gas-phase dissociative electron attachment e⁻ + Et2O → OEt⁻ + C2H5, parent molecule: diethyl ether by PBE0-D3(BJ)//ωB97X-D3(BJ) (remark: not checked against measurements) => reaction threshold energy from thermochemistry at 0 K 1.90 eV
gas-phase EI fragmentation pathway SiH<sub>2</sub>(C<sub>2</sub>H<sub>4</sub>) + e⁻ → SiH(C<sub>2</sub>H<sub>4</sub>) + H⁺ + 2e⁻ by ωB97M-V//ωB97X-D3(BJ) (remark: not checked against measurements) => reaction threshold energy from thermochemistry at 0 K 17.39 eV
gas-phase dissociative ionization e⁻ + InMe(dmae) → In(dmae) + CH3⁺ + 2 e⁻, dmae: 2-dimethylaminoethoxo by ωB97M-V//ωB97X-D3(BJ) (remark: not checked against measurements) => reaction threshold energy from thermochemistry at 0 K 10.54 eV
gas-phase dissociative ionization e⁻ + GeH3(OiPr) → GeH2(OiPr) + H⁺ + 2 e⁻ by B2GP-PLYP-D3(BJ)//ωB97X-D3(BJ) (remark: not checked against measurements) => reaction threshold energy from thermochemistry at 0 K 17.00 eV
reaction MoH<sub>2</sub>(g) + e⁻ → MoH⁻(g) + H(g) by PBE0-D3(BJ)//ωB97X-D3(BJ) (remark: not checked against measurements; a ground state's spin is unsure) => reaction threshold energy from thermochemistry at 0 K 1.95 eV
gas-phase ion-pair formation e⁻ + W(CO)4(SMe2) → W(CO)3(SMe2)⁻ + CO⁺ + e⁻ by PBE0-D3(BJ)//ωB97X-D3(BJ) (remark: not checked against measurements) => reaction threshold energy from thermochemistry at 0 K 14.74 eV
gas-phase dissociative electron attachment e⁻ + GeMe3Br → GeMe3⁻ + Br by B2GP-PLYP-D3(BJ)//ωB97X-D3(BJ) (remark: not checked against measurements) => reaction threshold energy from thermochemistry at 0 K 2.73 eV
gas-phase electron-impact dissociative ionization TaCl + e⁻ → Ta⁺ + Cl + 2e⁻ by ωB97M-V//ωB97X-D3(BJ) (remark: not checked against measurements; includes a large, rough spin-orbit shift; a ground state's spin is unsure; an atom's spin-orbit lowering may be too small) => reaction threshold energy from thermochemistry at 0 K 11.99 eV
gas-phase dissociative electron attachment e⁻ + GeMe(SiH3) → GeMe⁻ + SiH3 by PBE0-D3(BJ)//ωB97X-D3(BJ) (remark: not checked against measurements) => reaction threshold energy from thermochemistry at 0 K 1.52 eV
gas-phase electron–TaCl<sub>3</sub>(OH) collision process yielding the TaCl<sub>2</sub>(OH)⁺ fragment ion, a neutral Cl atom and 2 free electrons by ωB97M-V//ωB97X-D3(BJ) (remark: not checked against measurements) => reaction threshold energy from thermochemistry at 0 K 11.47 eV
gas-phase EI fragmentation pathway ReO<sub>2</sub>F<sub>2</sub> + e⁻ → ReOF<sub>2</sub> + O⁺ + 2e⁻ by r²SCAN-D4//ωB97X-D3(BJ) (remark: not checked against measurements) => reaction threshold energy from thermochemistry at 0 K 19.76 eV
gas-phase electron–RhH(PF<sub>3</sub>)<sub>4</sub> collision process yielding the Rh(PF<sub>3</sub>)<sub>4</sub>⁺ fragment ion, a neutral H atom and 2 free electrons by r²SCAN-D4//ωB97X-D3(BJ) (remark: not checked against measurements) => reaction threshold energy from thermochemistry at 0 K 10.06 eV